At the PET-OMat-S (machine-learned potential) level, a sheet of NbSSe (P-3m1) (1 layer) (remark: doubtful: it includes the strain energy of another functional's geometry) shows a heat of formation of -0.9 eV/atom.

At the DFT (PBE) level, GeSiO$_{4}$ (C222$_{1}$) (remark: doubtful: it includes the strain energy of another functional's geometry) shows a heat of formation of -2.1 eV/atom.

At the RPBE level, cubic magnesium stannide (remark: doubtful: it includes the strain energy of another functional's geometry) shows a heat of formation of -0.1 eV/atom. Experimentally, it has a formation enthalpy of -74 kJ/mol, or -0.256 eV/atom (fluorite type, from Mg and grey Sn).

At the DFT-LDA level, MoN (molybdenum mononitride) (P6$_{3}$/mmc) shows a heat of formation of -0.8 eV/atom. In experiments on MoN (phase not stated), the formation enthalpy is -70 kJ/mol.

At the PET-OMAD-S (machine-learned potential) level, hafnium tungsten vanadium carbide (HfWVC$_{3}$) (P3m1) shows a heat of formation of -0.5 eV/atom.

According to vdW-DF-cx, rhombohedral GaAlIn₂O₆ (R3, no. 146) has a heat of formation of -2.1 eV/atom.

At the PBE+D3(BJ) level, TaWS3Se (C2/m) shows a heat of formation of -0.9 eV/atom.

According to vdW-DF, a sheet of γ-GaSe (R3m) (1 layer) (remark: doubtful: it includes the strain energy of another functional's geometry) has a heat of formation of -0.6 eV/atom.

According to DFT (PBEsol), SnSiGe$_{4}$N$_{8}$ (Pm) has a heat of formation of -0.2 eV/atom.

At the PBE+rVV10L level, ZrTiSi4 (Pmmn) (remark: doubtful: it includes the strain energy of another functional's geometry) shows a heat of formation of -0.6 eV/atom.

According to DFT (PBEsol), wurtzite aluminum arsenide has a heat of formation of -0.4 eV/atom. Experimentally, AlAs (F-43m) has a formation enthalpy of -116.32 kJ/mol (298.15 K).

According to PET-OMat-S (machine-learned potential), a 2D sheet of hafnium tantalum telluride (HfTaTe$_{4}$) (P2/m) (1L nanosheet) (remark: doubtful: it includes the strain energy of another functional's geometry) has a heat of formation of -0.6 eV/atom.

At the SCAN level, HfTaTi$_{2}$Ge$_{4}$Si$_{4}$ (C222) (remark: doubtful: it includes the strain energy of another functional's geometry) shows a heat of formation of -0.4 eV/atom.

At the r2SCAN meta-GGA level, NiCuO4 (Imma) (remark: doubtful: it includes the strain energy of another functional's geometry) shows a heat of formation of -0.5 eV/atom.

According to PBE+D3(BJ), In2TeSe (R3m) has a heat of formation of -0.4 eV/atom.

According to DFT-LDA, Cr3Si-type Nb$_{3}$Pt has a heat of formation of -0.4 eV/atom.

According to DFT (PBEsol), hafnium zirconium titanium nitride (Hf$_{2}$ZrTi$_{5}$N$_{4}$) (Amm2) has a heat of formation of -1.4 eV/atom.

At the DFT (PBE) level, Ge3C (R3m) shows a heat of formation of 0.6 eV/atom.

At the DFT-LDA level, HfCoNiSi2 (I-4m2) (remark: doubtful: it includes the strain energy of another functional's geometry) shows a heat of formation of -0.8 eV/atom.

At the DFT-LDA level, MgSc7 (P-6m2) shows a heat of formation of 0.0 eV/atom.

According to revPBE, hafnium titanium silicide (HfTiSi$_{2}$) (P2$_{1}$/m) (remark: doubtful: it includes the strain energy of another functional's geometry) has a heat of formation of -0.7 eV/atom.

According to SevenNet-l3i5+D3(BJ) (machine-learned potential), yttrium scandium nitride (YSc$_{4}$N$_{5}$) (Immm) has a heat of formation of -2.0 eV/atom.

According to r2SCAN meta-GGA, Si$_{4}$SnGe$_{3}$ (P$\bar{4}$3m) has a heat of formation of 0.1 eV/atom.

At the RPBE level, rock-salt barium monoxide shows a heat of formation of -2.3 eV/atom. In experiments on BaO (Fm-3m), the formation enthalpy is -558.2 kJ/mol (298 K).

According to PW91, RhIrO4 (Cmmm) (remark: doubtful: it includes the strain energy of another functional's geometry) has a heat of formation of -0.9 eV/atom.

At the DFT (PBE) level, cesium rubidium calcium arsenide (CsRb$_{4}$Ca$_{2}$As$_{3}$) (I4/mmm) shows a heat of formation of -0.5 eV/atom.

At the DFT (PBE) level, intermetallic AuAg$_{3}$ (Pmmn) (remark: doubtful: it includes the strain energy of another functional's geometry) shows a heat of formation of 0.0 eV/atom.

According to TPSS, PdPt$_{3}$Se$_{4}$S$_{4}$ (P$\bar{1}$) (remark: doubtful: it includes the strain energy of another functional's geometry) has a heat of formation of -0.2 eV/atom.

At the DFT (PBEsol) level, Fe4AlGeO8 (F-43m) shows a heat of formation of -1.6 eV/atom.

At the revPBE level, Ag$_{2}$BrI (C2/m) (remark: doubtful: it includes the strain energy of another functional's geometry) shows a heat of formation of -0.3 eV/atom.

At the RPBE level, zirconium nickel germanide (ZrNiGe$_{2}$) (Pmn2$_{1}$) shows a heat of formation of -0.4 eV/atom.

At the PET-MAD-S 1.6 (machine-learned potential) level, Nb2CN (Amm2) shows a heat of formation of -0.9 eV/atom.